DFT results

At the HSE12s level, a neutral Au interstitial in AuSnSb [F-43m] (24-atom cell) shows a density of states N(E) averaged over approximately EF ± 0.4 eV of 0.309 states/eV per atom.

At the r²SCAN+rVV10 level, a substitutional Zn impurity at the Ni site in Mn-Rh-Ni-Ga compound MnRh₄NiGa₂ [P4/mmm] (substitution level 1/4) shows a density of states N(E) averaged over approximately EF ± 0.4 eV of 0.467 states/eV per atom, a spin polarization near the Fermi level of 12.35 %, a net magnetic moment of the simulation cell (spin only) of 24.54 μB and a maximum site-projected spin moment of 3.897 μB.

According to r²SCAN, InAuZrTe3 [Cmcm] has a density of states N(E) averaged over approximately EF ± 0.4 eV of 0.189 states/eV per atom.

At the LDA level, the Ti-Zn-Sn compound Ti₂Zn₅Sn [Pbam] shows a density of states N(E) averaged over approximately EF ± 0.4 eV of 0.431 states/eV per atom.

According to r²SCAN, a neutral N vacancy in filled beta-Mn-type Mo₃Ni₂N (24-atom host supercell) has a density of states N(E) averaged over approximately EF ± 0.4 eV of 0.744 states/eV per atom.

According to BEEF-vdW, Mg5Rh4In [P4/mmm] has a density of states N(E) averaged over approximately EF ± 0.4 eV of 0.523 states/eV per atom.

At the r²SCAN+D3(BJ) level, a neutral O vacancy in yttrium indium oxide (Y₄In₂O) [I4/mmm] (35-atom host supercell) shows a density of states N(E) averaged over approximately EF ± 0.4 eV of 0.460 states/eV per atom.

According to PBEsol, a neutral Ru vacancy (site 2 of 2) in NbWRu2O8 [Pmmm] (36-atom cell) has a density of states N(E) averaged over approximately EF ± 0.4 eV of 0.599 states/eV per atom.